First-principles data

With r2SCAN+rVV10, we obtain for tetragonal Cu2MgGeSe4 (I-42m, tetragonal) a computed E_gap of 0.49 eV.
Calculations on the (010) surface of HfVO4 (P2/c) (on: cation) with r²SCAN yield an adsorption energy of H2O at a cation site of -1.08 eV, an adsorption energy of NH3 at a cation site of -1.22 eV and an E_ads(H2O) − E_ads(NH3) on a metal or metalloid ion of 0.14 eV.
With r²SCAN, we obtain for tetragonal CaAg2O4 (I41/a, tetragonal) a formation energy from the elements of -1.11 eV per atom.
With r²SCAN, we obtain for a (001) slab of tetragonal Tl2PbBi (P4mm, tetragonal) (different surface termination) a surface energy γ of 0.29 J/m^2.
With r2SCAN+rVV10, we obtain for O3-KCrS2 a crystallographic density Dx of 3.20 g/cm³, a decomposition energy (negative if stable) of -67 meV per atom and a cohesion energy of 3.99 eV per atom.
Calculations on sulfur-site vanadium in orthorhombic AuSO4 (Pbca, orthorhombic) with the study of a defect in HSE06 (with r2SCAN+rVV10's lattice and size correction) yield an EC − ED (HSE06) of 1.96 eV, a HSE06 defect acceptor level above the VBM of 1.46 eV and a depth of the deepest CTL from the closest band edge (HSE06 hybrid functional) of 1.46 eV.
Calculations on PbSn3O5 (P21) with r²SCAN yield a formation energy from the elements of -1.15 eV per atom.
Calculations on YMg2Pt (Cmcm) with r²SCAN yield a net magnetization of 0.00 μ_B/atom.